Simulation summary

Crystal & Symmetry & System & Functional & Remark & Result \\
\hline
ordered Mg$_{0.25}$Zn$_{0.75}$Se & P-43m, no. 215 & boron at an interstitial site, chemically ordered alloy & r2SCAN with HSE06 band edges & a lower state may be missing & highest stable charge 3 e; lowest stable charge -1 e \\
wurtzite CdSe & P6$_3$mc, no. 186 & niobium dopant on a cadmium site & DD-RSH-CAM & a further charge may be stable & highest stable charge 3 e; lowest stable charge 0.00 e \\
YAG (Y$_3$Al$_5$O$_{12}$) & - & scandium dopant on an yttrium site & r2SCAN with HSE06 band edges & - & highest stable charge 1 e \\
orthorhombic Sb$_2$Se$_3$ & - & molybdenum at an interstitial site & r2SCAN+rVV10 with HSE06 band edges & a lower state may be missing; a charge may not be stable & highest stable charge 6 e; lowest stable charge -4 e \\
luzonite Ga$_{0.75}$Al$_{0.25}$As & P-43m, no. 215 & manganese dopant on an aluminum site, chemically ordered alloy & r2SCAN with HSE06 band edges & this method missed its lab check & highest stable charge 0.00 e; lowest stable charge -1 e \\
zinc-blende ZnSe & F-43m, no. 216 & carbon dopant on a zinc site & r2SCAN with HSE06 band edges & - & highest stable charge 2 e \\
zinc-blende GaP & F-43m & Ca on Ga's site & HSE06 & not checked against measurements & highest stable charge 1 e; lowest stable charge -1 e \\
ordered Hf$_{0.5}$Zr$_{0.5}$O$_2$ & P2$_1$, no. 4 & rhenium dopant on a zirconium site, chemically ordered alloy & r2SCAN with HSE06 band edges & a further charge may be stable & highest stable charge 3 e; lowest stable charge -5 e \\
normal spinel MgAl$_2$O$_4$ & - & manganese dopant on an aluminum site & HSE06 & this method missed its lab check & highest stable charge 1 e; lowest stable charge -1 e \\
ordered Mg$_{0.75}$Cd$_{0.25}$Te & P-43m, no. 215 & vanadium dopant on a cadmium site, chemically ordered alloy & r2SCAN+rVV10 with HSE06 band edges & this method missed its lab check & highest stable charge 1 e; lowest stable charge 0.00 e \\
γ-InSe & R3m & interstitial Li & HSE06 & a lower state may be missing; this method missed its lab check & highest stable charge 1 e; lowest stable charge 0.00 e \\
ordered In$_{0.5}$Al$_{0.5}$P & P-4m2, no. 115 & cobalt dopant on an aluminum site & HSE06 & this method missed its lab check & highest stable charge 0.00 e; lowest stable charge -1 e \\
PbZrO3 & Pbam & vanadium (V, which isn't a vacancy) on Pb's site, on the 4h site with 8 O neighbours at a mean 2.73 Å & r2SCAN with HSE06 band edges & a further charge may be stable; this method missed its lab check & highest stable charge 3 e; lowest stable charge -2 e \\
1T-HfS2 & P-3m1 & K on Hf's site & DD-RSH-CAM & - & highest stable charge 1 e \\
ordered Ga$_{0.75}$Al$_{0.25}$P & P-43m, no. 215 & nickel dopant on an aluminum site, chemically ordered alloy & HSE06 & this method missed its lab check & highest stable charge 0.00 e; lowest stable charge -2 e \\
ordered AlSb$_{0.125}$As$_{0.875}$ & F-43m, no. 216 & magnesium at an interstitial site, chemically ordered alloy & r2SCAN with HSE06 band edges & a lower state may be missing; a further charge may be stable & highest stable charge 2 e \\
InAl3As4 & P-43m & Au on In's site, an ordered alloy & HSE06 & a lower state may be missing & highest stable charge 1 e \\
cubic AlP & - & tellurium dopant on a phosphorus site & DD-RSH-CAM & a further charge may be stable; this method missed its lab check & highest stable charge 1 e; lowest stable charge 0.00 e \\
ordered In$_{0.75}$Al$_{0.25}$As & P-43m, no. 215 & argon at an interstitial site, chemically ordered alloy & HSE06 & the carriers may be the host's own; a charge may not be stable; a lower state may be missing; this method missed its lab check & highest stable charge 2 e; lowest stable charge 0.00 e \\
fluorite CaF$_2$ & - & gold dopant on a calcium site & HSE06 & a charge may not be stable; a further charge may be stable; the carriers may be the host's own & highest stable charge 3 e \\
ordered ZnSe$_{0.25}$S$_{0.75}$ & P-43m, no. 215 & carbon dopant on a zinc site, chemically ordered alloy & DD-RSH-CAM & - & highest stable charge 2 e; lowest stable charge -2 e \\
wurtzite InN & - & selenium dopant on a nitrogen site & HSE06 & a further charge may be stable; this method missed its lab check & highest stable charge 1 e; lowest stable charge 0.00 e \\
tetragonal PbTiO$_3$ & P4mm, no. 99 & potassium dopant on a lead site & DD-RSH-CAM & a charge may not be stable; a further charge may be stable; this method missed its lab check & highest stable charge 1 e; lowest stable charge -1 e \\
ordered Mg$_{0.5}$Zn$_{0.5}$O & Pmc2$_1$, no. 26 & nitrogen at an interstitial site, chemically ordered alloy & HSE06 & a lower state may be missing; a further charge may be stable; this method missed its lab check & highest stable charge 3 e; lowest stable charge -1 e \\